DFT results

crystal & symmetry & case & theory & remark & result \\
\hline
Hf(OEt)4 adsorbed on β-Si3N4(0001) with 6.0 F and 6.0 NH per nm² & - & coverage 0.67 per nm², intact & r2SCAN+rVV10 & - & surface deformation energy 0.06 eV; molecular deformation energy on adsorption 0.26 eV; adsorbate-surface interaction energy E_int at the adsorbed geometry -1.40 eV; nonlocal dispersion contribution to the adsorption energy -0.64 eV \\
gas-phase ion-pair formation e⁻ + Ru(PMe3) → Ru⁻ + PMe3⁺ + e⁻ & - & - & ωB97M-V//ωB97X-D3(BJ) & not checked against measurements; an atom's spin-orbit lowering may be too small & thermodynamic threshold energy at 0 K 8.46 eV \\
a-HfO₂ with an OH site density of 6.7 sites/nm² & - & bis(cyclopentadienyl)dimethylhafnium adsorbed on a full inhibitor layer of acetic acid (bound by AcOH + OH* → C2H3O2* + H2O; 6.7 per nm²), 1.19 nm² cell & HSE06-D3(BJ)//r2SCAN+rVV10 & not checked against measurements; one patch of a glass that a learned potential made & adsorption energy for molecular (undissociated) adsorption, negative if favourable -0.83 eV \\
glassy HfSiO₄ & - & reaction Si-O + H2 → Si-H + H-O of one molecule with one Si-O bond, at one 1.65 Å bond picked as typical, with the attacked Si bonded to 4 O, and the leaving O to 1 Si and 2 Hf at angles of 95° and 127° to the bond, with the molecule beside it, before it reacts & r2SCAN+rVV10 & a learned potential made the glass & interatomic distance from the attacked Si center to the leaving-group O 1.65 Å; Si(attacked)–H(attacking, from the molecule) distance 5.99 Å; attacking hydrogen–transferred hydrogen separation 0.75 Å; distance of the transferred hydrogen atom from the leaving oxygen atom 5.09 Å \\
non-crystalline InGaZnO₄ formed by cooling at 270 kelvin per picosecond & - & Ga atom (bonded to 5 O; 3.82 Å from the defect) at interstitial H (charge -1; as H on metal; nearest metals Zn at 1.6 Å, In at 1.8 Å, Zn at 3.0 Å, Ga at 3.2 Å and In at 3.3 Å) & r2SCAN meta-GGA & such values missed their lab check; a learned potential made the glass; usually not the lowest form at this charge; includes a lasting rearrangement of the glass & C_Q (e²qQ/h) of ⁷¹Ga -14.4 MHz; ηQ 0.61 \\
MoO(OH)Cl* decomposition to MoO(OH)* + Cl* over Mo/N-terminated β-Mo₂N(001) & - & - & harmonic transition-state theory on optB88-vdW//rev-vdW-DF2 & the same calculation in rev-vdW-DF2 missed its lab check on barriers & log10 kf(200 °C) in s⁻¹ 11.3; log10 kf(300 °C) in s⁻¹ 11.5; log10 kf(400 °C) in s⁻¹ 11.6; log10 of the reverse rate coefficient in s⁻¹ per surface site at 300 °C, for unit coverages of the reacting species 8.8 \\
Cu(111) (clean surface) & - & C atom (bonded to H and 2 C, and to Cu of the surface) of intact adsorbed hexafluoroacetylacetone (enol), coverage 1.14 per nm² & r2SCAN ΔSCF on r2SCAN+rVV10 geometries & not checked against measurements & core-level C 1s binding-energy shift (relative to C bonded to H and 2 C in gaseous Hhfac, after adding the adsorbate-free surface's work function) -2.72 eV; initial-state part of the C 1s shift (relative to C bonded to H and 2 C in gaseous Hhfac, after adding the adsorbate-free surface's work function) 0.21 eV; final-state (screening) part of the C 1s shift (relative to C bonded to H and 2 C in gaseous Hhfac, after adding the adsorbate-free surface's work function) -2.93 eV \\
quartz (SiO₂) & P3₂21 & N substitutional on O, charge +1, spin 1, about C1 symmetry & PBEsol on HSE06 geometries & such values missed their lab check; HSE06, which gave the structure, may spread the hole too far; not corrected for spin contamination & spin-spin contribution to the zero-field splitting D 38264 MHz; magnitude of the spin-spin contribution to the fine-structure parameter E 209 MHz \\
gas-phase reaction ZrCl3(OtBu) → ZrCl2(OtBu) + Cl & - & - & a collision-limit estimate on ωB97M-V//PBE0-D3(BJ) & not checked against measurements & log10 of the upper limit to the high-pressure-limit rate constant (s⁻¹) at 200 °C -36.5; log10 of the upper limit to the high-pressure-limit rate constant (s⁻¹) at 300 °C -27.1; log10 of the upper limit to the high-pressure-limit rate constant (s⁻¹) at 400 °C -20.5 \\
the gas-phase dissociation AlCl2(NEtMe)⁻ → AlCl2 + NEtMe⁻ & - & - & ωB97M-V//ωB97X-D3(BJ) & not checked against measurements & 0 K dissociation energy 4.04 eV \\
wurtzite GaN & P6₃mc & complex of a Mg substitutional on Ga and H in an interstitial position, charge 0, Cs symmetry, atom: the defect's H, with 1 N as neighbours & r2SCAN meta-GGA & - & Einstein frequency along the stiffest axis (all other atoms fixed) 3207 1/cm; Einstein wavenumber along the intermediate principal axis (all other atoms fixed) 1008 1/cm; Einstein wavenumber along the softest principal axis (all other atoms fixed) 980 1/cm \\
MoBr₃(ads) on Mo₃Si(110) with Si termination & - & - & detailed balance with unit sticking on optB88-vdW//rev-vdW-DF2 & the same calculation in rev-vdW-DF2 missed its lab check on binding energies & lg(k_des/s⁻¹) at T = 200 °C -28.4; lg(k_des/s⁻¹) at T = 300 °C -20.3; lg(k_des/s⁻¹) at T = 400 °C -14.6 \\